Calculated properties

Compound & Symmetry & Theory & Mean electron effective mass [m_e] \\
\hline
BiSnSe & P3m1, no. 156 & r²SCAN+rVV10 & 0.16 \\
Na7Al(CO3)2(HCO3)2F4 & P-1 & r²SCAN & 0.61 \\
C3H6AgClN4 & Pnma, no. 62 & r²SCAN+rVV10 & 3.80 \\
C14H17NO3 & Cc & r²SCAN+rVV10 & 10.00 \\
HgCoPuO6 & P-31c, no. 163 & r²SCAN+U & 6.00 \\
Mg3Ta2O8 & Cmce & r²SCAN & 0.51 \\
LiIn(CO3)2 & R-3, no. 148 & r²SCAN & 0.92 \\
Ag2AlBO4 & I-4 & r²SCAN & 0.41 \\
BaLa3Cr3TiO12 & P2/c & r²SCAN+U & 3.90 \\
Ca5MnO6 & C2/m & r²SCAN+U & 0.69 \\
SrYb2O4 & Pnma & r²SCAN & 28.00 \\
Na2CaGe & Pmmn & r²SCAN & 0.12 \\